CHOH(ads) on PF₃-precovered Rh(111) with a PF₃ areal density of 3.0 × 10^14 cm⁻² (A = 1.01 nm²) was studied in rev-vdW-DF2 (remark: an adsorbed state may be short-lived), where its sum of net atomic Bader charges over the adsorbate equals -0.04 e, its change in work function due to adsorption equals -0.02 eV and its harmonic ν_max of the adsorbate equals 3411 cm-1.
Within rev-vdW-DF2, CH3CNCH adsorbed on Co/Si-terminated CoSi2(110) is found to have a sum of net atomic Bader charges over the adsorbate of -1.52 e, a work function change upon adsorption at one adsorbate per 1.21 nm² of -0.17 eV and a harmonic ν_max of the adsorbate of 3017 cm-1.
CH₂ adsorbed on Ir(111) precovered with 2.5 Me-amd per nm² (1.61 nm² cell, Me-amd: N,N'-dimethylacetamidinate) was studied in rev-vdW-DF2, where its sum of net atomic Bader charges over the adsorbate equals -0.29 e, its change in work function due to adsorption equals -0.05 eV and its harmonic ν_max of the adsorbate equals 2938 cm-1.
Si₃H₈ on Co/Si-terminated CoSi(100) + 0.6 iPr-dad/nm² precoverage (1.56 nm² cell, iPr-dad: 1,4-diisopropyl-1,4-diazabutadiene) was studied in rev-vdW-DF2 (remark: an adsorbate has partly split; an adsorbed state may be short-lived; it may split as it lands), where its sum of net atomic Bader charges over the adsorbate equals -0.12 e, its change in work function due to adsorption equals 0.21 eV and its harmonic ν_max of the adsorbate equals 2114 cm-1.